Calculated properties

* amorphous indium gallium zinc oxide with an atomic ratio of In:Ga:Zn = 1:2:1, Ga atom (bonded to 4 O; 2.93 Å from the defect) (the lower in coupling of 2 such) at an O vacancy holding one H (charge -1; as H on metal; the missing O was bonded to 2 Ga and 1 Zn; nearest metals Ga at 1.4 Å, Ga at 2.1 Å, Zn at 2.6 Å, Ga at 2.9 Å and Ga at 3.1 Å): r²SCAN (remark: such values missed their lab check; a learned potential made the glass; it may ionize in a larger cell; metals trap two of the electrons, and in HSE06 such forms are almost never as stable as charge +1) ⁷¹Ga quadrupole coupling C_Q (eQV_zz/h) 10.5 MHz, quadrupolar asymmetry parameter η_Q 0.65
* amorphous In-Ga-Zn oxide (In:Ga:Zn = 2:3:1), O atom (bonded to 2 In and 1 Ga; 1.71 Å from the defect) at an O vacancy (charge +2; the missing O was bonded to 2 In and 2 Ga; nearest metals Ga at 2.1 Å, In at 2.3 Å, Ga at 2.4 Å, In at 2.7 Å and Ga at 3.3 Å): LAK on r2SCAN geometries (remark: such values missed their lab check; a learned potential made the glass) ¹⁷O quadrupole coupling constant (C_Q) 3.87 MHz
* a Ge dangling bond (backed by two Ge and one Si) with added SH near the interface of SiO2 on relaxed Si0.25Ge0.75(001), 0.5 Å into the Si0.25Ge0.75 from interface 2: r²SCAN (remark: one site in one model; the site was built around H, so may be tight; a lower structure may be missing; the passivant also bonds to other atoms; its rebonding leaves an atom further out short of a bond; its depth differs with its charge; not checked against measurements) E_bind (>0 = bound) relative to free SH•, charge +1 before and after 1.88 eV
* cubic yttria in Ia3̄, Fe-for-Y substitution, charge +2, spin 3/2, on the Y site with 6 O at a mean 2.28 Å, about S6 symmetry, nucleus: Y with 6 O at 2.21 to 2.42 Å, 3.47 Å from the atom with the most spin, mean of 6 alike: PBEsol on HSE06 geometries net unpaired spin inside the atomic Voronoi polyhedron 0.006 electrons
* clean (111) surface of Cu₂O, C atom (in C5HF6O2; bonded to H and 2 C) of reacted hexafluoroacetylacetone (enol) (split into C5HF6O2 (on Cu) and H (on O)), surface coverage 0.81 nm⁻²: r2SCAN+rVV10 (remark: another termination may be more stable; the surface is metastable, as it has a lower form; includes a rearrangement of the slab; other products may be lower) interatomic distance between bonded C and H atoms 1.08 Å, C-C bond distance 1.40 Å, height along the surface normal, measured from the adsorbate-free slab's topmost heavy atom 2.5 Å
* thermal ALD of MoSi₂ with MoBr₄ precursor followed by Si₃H₈ co-reactant on MoSi₂(101̄1) (hexagonal phase, Si termination), doses: 10 Pa for 2 s then 100 Pa for 10 s, with 5 s purges: a mean-field microkinetic model on optB88-vdW//rev-vdW-DF2 (worse than guessing on published processes) (remark: this model missed its lab check; growth from the precursor alone may be false; some by-products' volatility is assumed; saturation is unsure, as dense layers rebuild the surface; self-limited growth; the amount may depend on the film's assumed reach) net Mo growth per cycle at 200 °C 6.3 atoms/nm², net Si growth per cycle at 200 °C 13 atoms/nm², net Mo growth per cycle at 300 °C 14 atoms/nm², net Si growth per cycle at 300 °C 28 atoms/nm², net Mo growth per cycle at 400 °C 16 atoms/nm², net Si growth per cycle at 400 °C 32 atoms/nm²
* Si₀.₅Ge₀.₅(100) with each Si–Ge dimer capped by OH at Si and H at Ge, alternating sides along the row, etch step (*Ge)2(*GeH)Si(OH) + HF(g) + H2O(g) → (*Ge)(*GeH)SiF(OH) + *GeH + H2O(g) (HF breaking the Si-Ge back bond, with H2O as the proton's relay), reacting Si: initial d(Si-O) = 1.66 Å, d(Si-Ge) = 2.39, 2.39, 2.46 Å, 2.39 Å bond broken, 1.22 nm² supercell: transition-state theory on HSE06-D3(BJ)//r2SCAN+rVV10 with a ωB97M-V cluster correction (remark: r2SCAN+rVV10 missed its lab check on barriers; a lower path may exist; one random arrangement of the alloy) log10 of the forward rate constant (s⁻¹) at 25 °C, starting from the adsorbed reactant -17.0, log10 of the forward rate constant (s⁻¹) at 250 °C, starting from the adsorbed reactant -4.5, log10 of the forward rate constant (s⁻¹) at 600 °C, starting from the adsorbed reactant 2.2
* H-covered (111) surface of diamond, reaction NH2(g) + H* → NH3(g) (abstraction by a radical) at a surface C atom, lateral cell area of 0.88 nm²: rev-vdW-DF2//r2SCAN+rVV10 (remark: r2SCAN+rVV10 missed its lab check on barriers) transition-state energy relative to the adsorbed state 0.02 eV, transition-state energy relative to the separated reactants -0.21 eV, reverse activation energy from the adsorbed products 0.49 eV, overall activation energy, largest rise from any state to a later one, with desorption included 0.22 eV